Calculated properties

trigonal CdSb2Br2 (space group P-3m1, no. 164) by r2SCAN+D4 -> magnetization M 0.00 μB per atom
orthorhombic lithium trifluoroberyllate (space group Fmmm, no. 69) by r2SCAN+rVV10 -> magnetization M 0.00 μB per atom
orthorhombic SrBiO2Cl (space group Cmcm, no. 63) by hybrid DFT (HSE06) -> magnetization M 0.00 μB per atom
Rb2NaScCl6 (space group Fm-3m) by r2SCAN+rVV10 -> magnetization M 0.00 μB per atom
orthorhombic LiHCl2 (space group Fdd2, no. 43) by DFT (r2SCAN) -> magnetization M 0.00 μB per atom
Be2C (space group Fm-3m) by DFT (LDA) -> magnetization M 0.00 μB per atom
monoclinic SrZnAsP (space group P21/m, no. 11) by r2SCAN+rVV10 -> magnetization M 0.00 μB per atom
cubic Nb2ReRu (space group Fm-3m, no. 225) by DFT (r2SCAN) -> magnetization M 0.00 μB per atom
tetragonal Ba3PbN (space group P4/mmm, no. 123) by DFT (r2SCAN) (remark: the magnetic order is undecided) -> magnetization M 0.16 μB per atom
AgBiCdSe3 (space group C2/m) by r2SCAN+rVV10 -> magnetization M 0.00 μB per atom
double perovskite cesium silver antimony chloride by hybrid DFT (HSE06) -> magnetization M 0.00 μB per atom
rhombohedral AgCuTeBr6 (space group R3, no. 146) by r2SCAN+D4 -> magnetization M 0.00 μB per atom
breithauptite (nickel antimonide) by r2SCAN+rVV10 -> magnetization M 0.00 μB per atom
monoclinic Hg3In2Se6 (space group Cm, no. 8) by optB86b-vdW -> magnetization M 0.00 μB per atom
BiCdAsBr2 (space group P3m1) by rev-vdW-DF2 -> magnetization M 0.00 μB per atom
tetragonal NaLiRa2F6 (space group P4/mmm, no. 123) by r2SCAN+rVV10 -> magnetization M 0.00 μB per atom
tetragonal Li2AuSn2 (space group I41/amd, no. 141) by DFT (r2SCAN) -> magnetization M 0.00 μB per atom
tetragonal Mn3CuAg (space group P4/nmm, no. 129) by DFT (r2SCAN) -> magnetization M 0.00 μB per atom
tetragonal Ir2TaAl (space group I4/mmm, no. 139) by DFT-PBEsol -> magnetization M 0.00 μB per atom
chalcopyrite BeGeN2 by hybrid DFT (HSE06) -> magnetization M 0.00 μB per atom
rhombohedral Na2AgInF6 (space group R3, no. 146) by hybrid DFT (HSE06) -> magnetization M 0.00 μB per atom
monoclinic SrAs2 (space group P21/m, no. 11) by hybrid DFT (HSE06) -> magnetization M 0.00 μB per atom
orthorhombic lanthanum sulfide iodide (space group Pmmn, no. 59) by r2SCAN+D4 -> magnetization M 0.00 μB per atom
rhombohedral Cs3Tl3As2 (space group R-3m, no. 166) by r2SCAN+rVV10 -> magnetization M 0.25 μB per atom